hybrid DFT (HSE06) run on Al1 As3 B2 In1 P1 in Cm (remark: doubtful: the cell and its end members may not have kept one structure) finished: ΔE_mix vs. Cm In₂B₂PAs₃ and Cm Al₂B₂PAs₃ = -4.683 meV atom⁻¹